DFT results

Formula, Symmetry, Case, Theory, Volume [Å3/atom]
SnTa₂Se₄, Imm2, +1.2% biaxial strain in the (100) plane, r2SCAN meta-GGA, 24
PbCdTe2, P4/mmm, -, GGA-PBEsol, 28